Simulation summary

Compound, Space group, Functional, Remark, Maximum zone-center phonon frequency (no LO-TO splitting) [1/cm]
Ba2SrCaTe4, "P2/m, no. 10", DFT-PBEsol, without LO-TO splitting, 166
Mg3Pt2Cd2, "R-3m, no. 166", DFT-PBEsol, without LO-TO splitting, 312
CrIr2Ni9, "P4/mmm, no. 123", SevenNet-l3i5 (machine-learned potential), without LO-TO splitting, 299
AuZnGa2, "Cmcm, no. 63", DFT-HSE06, without LO-TO splitting, 215